First-principles data

According to r2SCAN, monoclinic Ti2TcO6 in P2/m has a volumetric mass density of 5.02 g cm⁻³ and a cohesive energy of 6.39 eV atom⁻¹.

At the r2SCAN level, PtGaAlO5 in P2/m shows a volumetric mass density of 7.16 g cm⁻³, an energy relative to the most stable decomposition products of 24 meV atom⁻¹ and a cohesive energy of 5.19 eV atom⁻¹.

According to r²SCAN+rVV10, triclinic MnCu4C2S2 in P1 has a volumetric mass density of 5.15 g cm⁻³, an energy relative to the most stable decomposition products of 76 meV atom⁻¹, a cohesive energy of 4.86 eV atom⁻¹ and a density of states at the Fermi level of 0.10 per eV per atom.

At the r2SCAN level, monoclinic Ga2B in P2 shows a volumetric mass density of 5.39 g cm⁻³, an energy relative to the most stable decomposition products of 90 meV atom⁻¹, a cohesive energy of 3.87 eV atom⁻¹ and a density of states at the Fermi level of 0.19 per eV per atom.

At the r²SCAN+rVV10 level, orthorhombic Ca3IrO5 in Pnnm shows a volumetric mass density of 5.79 g cm⁻³, an energy relative to the most stable decomposition products of 46 meV atom⁻¹ and a cohesive energy of 5.67 eV atom⁻¹.

According to r2SCAN, trigonal Zn17Sc22O24 in P-3 (non-spin-polarized) has a volumetric mass density of 4.81 g cm⁻³, a cohesive energy of 5.39 eV atom⁻¹ and a density of states at the Fermi level of 0.235 per eV per atom.

According to r²SCAN+rVV10, orthorhombic SrCa3Pb2Sn2Po6Te2 in Fmmm has a volumetric mass density of 7.04 g cm⁻³, an energy relative to the most stable decomposition products of 30 meV atom⁻¹ and a cohesive energy of 3.58 eV atom⁻¹.

According to r2SCAN, Sr3La2As4 in P21/c has a volumetric mass density of 5.19 g cm⁻³, an energy relative to the most stable decomposition products of 44 meV atom⁻¹ and a cohesive energy of 4.28 eV atom⁻¹.

According to r²SCAN+rVV10, Lu2SnO4 in C2/c has a volumetric mass density of 8.74 g cm⁻³, an energy relative to the most stable decomposition products of 38 meV atom⁻¹ and a cohesive energy of 6.62 eV atom⁻¹.

At the r2SCAN level, Sc2ZrO5 in P21/c shows a volumetric mass density of 4.62 g cm⁻³, an energy relative to the most stable decomposition products of 29 meV atom⁻¹ and a cohesive energy of 7.28 eV atom⁻¹.

At the r²SCAN+U level, MnAuF3 in Pmma shows a volumetric mass density of 6.26 g cm⁻³ and an energy relative to the most stable decomposition products of 259 meV atom⁻¹.

According to r²SCAN+rVV10, Hg2TeSe in P2/m has a volumetric mass density of 8.31 g cm⁻³ and a cohesive energy of 1.85 eV atom⁻¹.